crystal & case & method & remark & change in the ferromagnetic slab's spin moment on coating [μB per molecule] \\
\hline
bare Ni(111) substrate & ordered monolayer of the carboxylic acid C13H10O2 (R-COOH → RCOO* + ½ H2, R = biphenyl-4-yl), molecular coverage 4.81 nm⁻², 2 per periodic cell & rev-vdW-DF2 & not checked against measurements; uncertain by about 0.2 μB & 0.2 \\